Calculated properties

a-SiO2 with a surface OH coverage of 4.1 per nm², MoCl5 adsorbed on a full inhibitor layer of ethanol (bound by EtOH + OH* → C2H5O* + H2O; 3.4 per nm²), supercell area of 1.45 nm² by transition-state theory on optB88-vdW//r2SCAN+rVV10 (remark: not checked against measurements; one patch of a glass that a learned potential made; the slab has a lower form; with estimated vibrations) -> Arrhenius activation energy of molecular desorption (400 °C) 0.71 eV, log10 of the rate constant of molecular desorption in s⁻¹ (250 °C) 9.7, log10 of the rate constant of molecular desorption in s⁻¹ (400 °C) 11.2, log10 of the rate constant of molecular desorption in s⁻¹ (550 °C) 12.2
amorphous InGaZnO4 cooled from the melt at 270 K/ps, O atom (bonded to 1 In, 2 Ga and 1 Zn; 3.37 Å from the defect) at an O vacancy (charge +2; the missing O was bonded to 1 Ga and 2 Zn; nearest metals Ga at 2.0 Å, Ga at 3.0 Å, Zn at 3.0 Å, Zn at 3.0 Å and Ga at 3.1 Å) by HSE06 on r2SCAN geometries (remark: such values missed their lab check; a learned potential made the glass; includes a lasting rearrangement of the glass) -> quadrupole coupling C_Q of ¹⁷O -1.27 MHz
gaseous W(CO)(N2), name: carbonyl(dinitrogen)tungsten by r2SCAN-D4//ωB97X-D3(BJ) (remark: not checked against measurements; a ground state's spin is unsure; an electronic state is unsure; lacks the spin-orbit correction; not a one-electron transition, so may not be a spectrum's first strong band) -> vertical electron affinity 1.32 eV
TiSi(210) surface reaction SiCl2I2* → SiClI2* + Cl* (Si-terminated slab, cell edges b < c < a) by optB88-vdW//rev-vdW-DF2 (remark: the same calculation in rev-vdW-DF2 missed its lab check; an adsorbate has partly split; it probably has a faster way to split; no saddle was found on the path) -> energy of the proposed path's top above the adsorbed reactant 0.15 eV
cubic rocksalt (B1) AlN with 8.33% lanthanum substitution on the cation sublattice, fully relaxed, single Al44La4N48 SQS by HSE06 on r2SCAN+rVV10 geometries (remark: this method missed its lab check) -> theoretical band gap (counting any defect levels) 3.43 eV
m-HfO2, interstitial carbon atom (C_{i}), total magnetic moment 0 μB for q = +4 and 1 μB for q = +3, metastable configuration at q = +4 by HSE06 (remark: one charge is never the lowest (negative U); the host also self-traps holes; such energies were too low in their lab check) -> vertical emission energy if radiative (hole capture at charge +3) 0.30 eV, vertical photoionization energy (hole release from charge +4) 4.55 eV
the gas-phase abstraction Ni(acac)2 + OH → Ni(CH3C(O)CHC(CH2)O)(acac) + H2O, acac: acetylacetonate by r2SCAN-D4//ωB97X-D3(BJ) (remark: the same calculation in ωB97M-V missed its lab check on transition metals' reaction enthalpies; a ground state's spin is unsure) -> reaction enthalpy at 298 K -108.9 kJ/mol
the aqueous equilibrium [Ga(H2O)6]³⁺ + H2P2O7²⁻ ⇌ [Ga(H2P2O7)(H2O)4]⁺ + 2 H2O, ligand, in any protonation state: pyrophosphate by ωB97M-V/SMD//B3LYP-D4 with 12 explicit outer waters plus a DLPNO-CCSD(T) correction found without them (remark: the same calculation in ωB97M-V/SMD missed its lab check; the method's mean absolute error on like measurements is 2.3 log units) -> log10 of the binding constant at 25 °C 6.7